Calculated properties

When a nearest-neighbor V<sub>O</sub>–Ga<sub>Sn</sub> pair in rutile SnO<sub>2</sub> (charge +2, spin 1/2, about Cs symmetry, nucleus: Sn with 6 O at 2.02 to 2.21 Å, 2.21 Å from the atom with the most spin) is calculated with PBEsol on HSE06 geometries (remark: the isotropic part lacks core polarization), the isotropic ¹¹⁹Sn hyperfine coupling constant A<sub>iso</sub> is 124 MHz and the anisotropic ¹¹⁹Sn hyperfine coupling constant b (A∥ = a + 2b) is 3.19 MHz.